amorphous InGaZnO4 of low density (5.24 g/cm³), In atom (bonded to 5 O at 2.02 to 2.57 Å), defect-free, quenched sample 1 by HSE06 on r2SCAN geometries (remark: such values missed their lab check, which had only other elements; a learned potential made the glass) => ¹¹⁵In quadrupolar coupling constant C_Q 276 MHz